Simulation summary

At the vdW-DF level, trigonal Ga2InScO6 (space group P-3m1) shows a calculated smallest direct gap of 1.865 eV.
At the GW (G0W0 from PBE) level, tetragonal SrBaOSe (space group P4/mmm) shows a calculated smallest direct gap of 2.688 eV.